First-principles data

[r2SCAN meta-GGA] ZnGaInO4 (R3m, No. 160): V/N = 12 A^3/atom
[HISS+SOC] Na2ThSb2 (P-3m1): V/N = 32 A^3/atom